According to harmonic transition-state theory on rev-vdW-DF2, the reaction Ru(EtCp)2* + H* → Ru(EtCp)* + EtCpH* on Ru(0001) precovered with 5.0 H per nm² (1.59 nm² cell, EtCpH: 1-ethylcyclopentadiene) (remark: this method missed its lab check on clean surfaces' barriers; the search may have missed a lower arrangement of the layer; only an estimate, as no saddle converged; may be too fast, as any rise to the separated fragments isn't counted) has a log10(k_f/s⁻¹) at 200 °C, per site at unit coverages of -7.8, a log10(k_f/s⁻¹) at 300 °C, per site at unit coverages of -4.2 and a log10(k_f/s⁻¹) at 400 °C, per site at unit coverages of -1.7.
At the rev-vdW-DF2//r²SCAN+rVV10 level, the reaction O-ZnEt* + O3 → O-Zn(CH2CH2-OOOH)* (oxidant's insertion; following O-H* + ZnEt2 → O-ZnEt* + C2H6; the grafted Zn is bonded to one O and one OH of the surface) on hydroxylated wurtzite ZnO(0001) with 5.6 bridging OH/nm² (periodic surface cell, 1.08 nm²) (remark: not checked against measurements; a higher saddle may lie on the way; a spin crossing wasn't calculated; an electron probably moves on adsorption; its electronic state is in doubt; one determinant describes ozone poorly; the polar slab has an unscreened field; the surface has already gained unpaired spins) shows an E_a from the adsorbed state of 0.84 eV.
According to transition-state theory on r²SCAN+rVV10, the reaction [CH3O3S]* + Hf(NMe2)4 → NMe2* + [CH3O3S]Hf(NMe2)3 (Hf(NMe2)4 = tetrakis(dimethylamido)hafnium) at a full inhibitor layer of methanesulfonic acid (bound by MeSO3H + NH2* → CH3SO3* + NH3; 3.4 per nm²), less one molecule per cell, on amorphous Si₃N₄, surface groups: 4.3 NH₂/nm² + 4.3 NH/nm² (cell footprint 1.16 nm², gas pressure set to 10 Pa) (remark: not checked against measurements; an unconfirmed saddle; its edge-sharing tetrahedra may be unusually reactive; one patch of a glass that a learned potential made; the slab has a lower form; with estimated vibrations) has a log10 of the prefactor of the reaction from the adsorbed state in s⁻¹ at 250 °C of 13.1 and a log10 of the first-order rate constant for reaction of the adsorbed species, in s⁻¹, at 250 °C of -3.6.
At the r²SCAN+rVV10 level, h-BN-like Al₀.₆₇Sc₀.₃₃N with 12.5% La substitution on the cation sublattice, layers constrained to be planar (0 GPa, Al₂₆Sc₁₆La₆N₄₈ quasirandom supercell, single configuration) shows an ECN(Al) of 4.3, a mean bond length around Al of 1.980 angstrom, an ECN(Sc) of 4.7, a mean bond length around Sc of 2.139 angstrom, an ECN(La) of 4.8 and a mean bond length around La of 2.394 angstrom.
According to r²SCAN+rVV10, rutile TiO₂ with 2 Ti replaced by Sc and 1 oxygen vacancy in a supercell of 8 formula units (Imm2 configuration, lowest in energy of those found, (110) film with biaxial strain η = -2%, axes in the ideal rutile setting, b ≥ a) (remark: not checked against measurements; for one orientation of the dopants) has a length of lattice vector a of 4.646 angstrom, a unit-cell edge length b of 4.646 angstrom, a unit cell parameter c of 2.995 angstrom, a cell volume divided by the number of formula units of 32.16 Å³ and a largest departure of a unit-cell angle from 90° of 5.8 degrees.
At the r²SCAN+rVV10//rev-vdW-DF2 level, the reaction CH2C(CH)N* → CH2CCH* + N* on Al-terminated θ-CuAl2(001) (remark: the same calculation in rev-vdW-DF2 missed its lab check; the surface itself rearranges) shows a transition-state energy relative to the adsorbed reactant of 1.49 eV.
At the HSE06-D3(BJ)//r²SCAN+rVV10 level, the etch step (*NH)2(*O)Si(OH) + H2O(g) → (*NH)(*O)Si(OH)2 + *NH2 (H2O breaking the Si-N back bond) on amorphous Si₂N₂O surface bearing 1.7 NH₂ groups, 3.4 OH groups and 3.4 NH groups per square nanometer (fourfold-coordinated Si, initially 1.62/1.66 Å from its O neighbors and 1.70/1.73 Å from its N neighbors, 1.73 Å bond dissociates, 1.18 nm² simulation cell) (remark: its edge-sharing tetrahedra may be unusually reactive; one patch of a glass that a learned potential made; one site of one small amorphous model; the surface is metastable, as it has a lower form) shows a calculated post-reaction thin-slab bandgap (products adsorbed, surface states included) of 5.28 eV.
According to detailed balance with unit sticking on r²SCAN+rVV10//rev-vdW-DF2, Ir(CH₂CHCH₂)(CO)₃(ads) on Ir(211) (remark: the same calculation in rev-vdW-DF2 missed its lab check on binding energies; some starts fell apart, so it may be short-lived) has a log10 of the desorption rate constant in s⁻¹ at 200 °C of -30.2, a log10 of the desorption rate constant in s⁻¹ at 300 °C of -21.5 and a log10 of the desorption rate constant in s⁻¹ at 400 °C of -15.3.